First-principles data

| crystal | space group | system | method | remark | result |
|---|---|---|---|---|---|
| Y3Cu2Al | P4/mmm | neutral Al vacancy, 24-atom cell, from the pure elements | LDA | doubtful: it includes the strain energy of another functional's geometry | formation enthalpy 1.86 eV |
| Cu8Al3 | C2/m | (100) surface, 8.0 Å film | r²SCAN | - | E_surf 1.90 J/m2 |